Simulation summary

amorphous InGaZnO<sub>4</sub> quenched at 3 K/ps, Zn atom (bonded to 4 O; 2.66 Å from the defect) at interstitial H (charge -1; as H on metal; nearest metals Ga at 1.6 Å, Zn at 1.8 Å, Zn at 2.5 Å, Ga at 2.6 Å and Zn at 2.7 Å) / r2SCAN meta-GGA (remark: not checked against measurements; a learned potential made the glass; usually not the lowest form at this charge; without the cell's charged background, about 0.2 eV higher per unit of positive charge; with the core hole its sign may differ) / initial-state Zn 1s core-level binding energy shift relative to the Zn average in the defect-free film 0.28 eV / ΔE<sub>B</sub>(Zn 1s, initial state) with respect to the same site in the defect-free cell 0.09 eV
a-InZnO (In:Zn = 2:1), Zn atom (bonded to 4 O; 3.35 Å from the defect) at an O vacancy holding one H (charge +1; as H on metal; the missing O was bonded to 3 In and 1 Zn; nearest metals Zn at 2.2 Å, In at 2.2 Å, In at 2.3 Å, In at 2.3 Å and Zn at 3.4 Å) / r2SCAN meta-GGA (remark: not checked against measurements; a learned potential made the glass; without the cell's charged background, about 0.2 eV higher per unit of positive charge; with the core hole its sign may differ) / initial-state Zn 1s core-level binding energy shift relative to the Zn average in the defect-free film -0.44 eV / ΔE<sub>B</sub>(Zn 1s, initial state) with respect to the same site in the defect-free cell -0.29 eV
amorphous In-Ga-Zn oxide (In:Ga:Zn = 1:1:4), Zn atom (bonded to 4 O; 2.59 Å from the defect) at interstitial H (charge -1; as a hydroxyl; nearest metals In at 2.4 Å, Zn at 2.5 Å, In at 2.6 Å, Zn at 2.6 Å and Ga at 3.5 Å) / r2SCAN meta-GGA (remark: not checked against measurements; a learned potential made the glass; it may ionize in a larger cell; metals trap two of the electrons, and in HSE06 such forms are almost never as stable as charge +1; without the cell's charged background, about 0.2 eV higher per unit of positive charge; with the core hole its sign may differ) / initial-state Zn 1s core-level binding energy shift relative to the Zn average in the defect-free film -0.11 eV / ΔE<sub>B</sub>(Zn 1s, initial state) with respect to the same site in the defect-free cell -0.17 eV
amorphous In-Ga-Zn oxide (In:Ga:Zn = 2:3:1), Zn atom (with a share of the trapped electrons; neighbours O at 2.01, 2.03 and 2.05 Å; nearest metal In at 2.70 Å; 3.5 Å from the defect) at interstitial H (charge -1; as a hydroxyl; nearest metals Ga at 2.3 Å, Ga at 2.4 Å, Ga at 2.5 Å, In at 2.5 Å and In at 2.8 Å) / r2SCAN meta-GGA (remark: not checked against measurements; a learned potential made the glass; it may ionize in a larger cell; metals trap two of the electrons, and in HSE06 such forms are almost never as stable as charge +1; without the cell's charged background, about 0.2 eV higher per unit of positive charge; with the core hole its sign may differ) / initial-state Zn 1s core-level binding energy shift relative to the Zn average in the defect-free film 0.33 eV / ΔE<sub>B</sub>(Zn 1s, initial state) with respect to the same site in the defect-free cell 0.49 eV
amorphous In-Ga-Zn oxide (In:Ga:Zn = 1:1:2), Zn atom (bonded to 5 O; 2.60 Å from the defect) at interstitial H (charge +1; as a hydroxyl; nearest metals Zn at 2.5 Å, Zn at 2.6 Å, Zn at 2.6 Å, Zn at 2.9 Å and Zn at 3.0 Å) / r2SCAN meta-GGA (remark: not checked against measurements; a learned potential made the glass; includes a lasting rearrangement of the glass; without the cell's charged background, about 0.2 eV higher per unit of positive charge; with the core hole its sign may differ) / initial-state Zn 1s core-level binding energy shift relative to the Zn average in the defect-free film -0.06 eV / ΔE<sub>B</sub>(Zn 1s, initial state) with respect to the same site in the defect-free cell 0.23 eV
a-GaZnO (Ga:Zn = 2:1), Zn atom (bonded to 4 O; 3.04 Å from the defect) at an O vacancy (charge +2; the missing O was bonded to 1 Ga and 2 Zn; nearest metals Ga at 1.9 Å, Zn at 2.9 Å, Ga at 2.9 Å, Zn at 3.0 Å and Zn at 3.1 Å) / r2SCAN meta-GGA (remark: not checked against measurements; a learned potential made the glass; without the cell's charged background, about 0.2 eV higher per unit of positive charge; with the core hole its sign may differ) / initial-state Zn 1s core-level binding energy shift relative to the Zn average in the defect-free film 0.32 eV / ΔE<sub>B</sub>(Zn 1s, initial state) with respect to the same site in the defect-free cell -0.15 eV
amorphous phase of In-Ga-Zn-O with 1:3:6 cation stoichiometry, Zn atom (bonded to 3 O and 1 H; to 4 O without the defect; 1.78 Å from the defect) at an O vacancy holding two H (charge 0; as two H on metals; the missing O was bonded to 1 In, 1 Ga and 2 Zn; nearest metals Ga at 1.8 Å, Zn at 1.8 Å, Zn at 2.5 Å, In at 2.9 Å and Zn at 3.5 Å) / r2SCAN meta-GGA (remark: not checked against measurements; a learned potential made the glass; includes a lasting rearrangement of the glass; with the core hole its sign may differ) / initial-state Zn 1s core-level binding energy shift relative to the Zn average in the defect-free film 0.85 eV / ΔE<sub>B</sub>(Zn 1s, initial state) with respect to the same site in the defect-free cell 0.62 eV
amorphous In-Zn oxide (In:Zn = 1:5), Zn atom (bonded to 3 O and 1 H; to 4 O without the defect; 1.98 Å from the defect) at an O vacancy holding two H (charge 0; as two H on metals; the missing O was bonded to 1 In and 3 Zn; nearest metals Zn at 2.0 Å, Zn at 2.1 Å, In at 2.4 Å, Zn at 2.6 Å and Zn at 2.6 Å) / r2SCAN meta-GGA (remark: not checked against measurements; a learned potential made the glass; with the core hole its sign may differ) / initial-state Zn 1s core-level binding energy shift relative to the Zn average in the defect-free film 0.57 eV / ΔE<sub>B</sub>(Zn 1s, initial state) with respect to the same site in the defect-free cell 0.84 eV